DFT results

| Formula | Case | Functional | Remark | Result |
|---|---|---|---|---|
| delafossite PtCoO₂(0001) on a trigonal zirconium disulfide (0001) substrate | - | r2SCAN+rVV10 | - | shortest distance across 2.22 Å; interface dipole -0.10 eV |
| amorphous Sr₀.₈Hf₀.₂O₁.₂/4H-SiC gate stack | - | r2SCAN with hybrid band edges | a learned potential made the glass | hole barrier 1.964 eV |
| zinc oxide (10-10) contacted by titanium monosilicide | - | r2SCAN with HSE06 band edges | this method failed its lab check | electron barrier -0.14 eV; hole barrier 2.64 eV |
| Pnma MoGe2(001) on 6H SiC(0001)B | - | r2SCAN+rVV10 | - | shortest distance across 2.04 Å; interface dipole -0.61 eV |
| tetragonal molybdenum dioxide (100) on a tetragonal tristrontium silicate (110) substrate | - | r2SCAN+rVV10 | this method failed a lab check: work of separation | work of separation 1.33 J/m² |
| a-SiO₂/largely crystalline HfO₂ with a dipole layer of mixed oxide, 75% Ba plus 25% Ta | - | r2SCAN with HSE06's opening | a learned potential made the glass | theoretical slab gap 4.789 eV |
| I4/mcm Mo5Si3(100) on Fm-3m LaBi(100) | - | r2SCAN+rVV10 | - | work of separation 2.19 J/m²; shortest distance across 2.76 Å; contact potential 0.40 eV |
| aluminum nitride (000-1) contacted by CuAl | - | r2SCAN with HSE06 band edges | this method failed its lab check | electron barrier 2.34 eV; hole barrier 3.27 eV |
| cubic PdCu₃(111) on a trigonal titanium ditelluride (0001) substrate | - | r2SCAN+rVV10 | - | work of separation 1.24 J/m²; shortest distance across 2.56 Å; contact potential -0.04 eV |
| monolayer TiS3 on Ni(110) | - | r2SCAN+rVV10 with HSE06 band edges | the sheet didn't stay whole; this method failed a lab check: a barrier's change between two contacts, against spectra | electron barrier 0.253 eV; hole barrier 0.862 eV |
| As substituting for Si at the Ti₅Si₃(0001)/Si(111) interface | sheet concentration of 1.95×10¹⁴ atoms/cm² | r²SCAN | another sort of site lies lower; an idealized interface; this method failed its lab check | shift of the electron barrier (doped less clean) -0.02 eV |
| rhombohedral zinc metagermanate (0001)/cubic cadmium sulfide (111)A heterointerface | - | r2SCAN+rVV10 with HSE06 band edges | - | valence offset (film less substrate) -1.29 eV; conduction offset (film less substrate) 1.06 eV |